DFT results

PET-OMat-S (machine-learned potential) run on In₇P₅As₂ (space group R3m, No. 160) finished: bulk modulus = 55 GPa
DFT-LDA run on Te₄Sb₃AsCl₄ (space group Cm, No. 8) finished: computed band gap = 0.5 eV
DFT (PBEsol) run on TiRu₂IrAl₂ (space group Cmmm, No. 65) finished: density of states within about 0.2 eV of the Fermi level = 0.403 states/eV per atom, shear modulus (Hill average) = 122.0 GPa, Young's modulus (Hill average) = 312.0 GPa, Poisson's ratio (Hill average) = 0.278, longitudinal speed of sound in a polycrystal = 6.266 km/s, transverse speed of sound in a polycrystal = 3.473 km/s
DFT (PBEsol) run on Mg₃InN₃ (space group P4/mmm, No. 123) finished: lowest optical phonon at the zone centre (negative if imaginary) = 98.82 cm⁻¹